DFT results

WC predicts that AlGa₂N₂P in Imm2 ((100) plane strained biaxially by +1%) has an elastic strain energy of 2.548 meV per atom and a ⟨σ_∥⟩ (tension positive) of 3.031 GPa.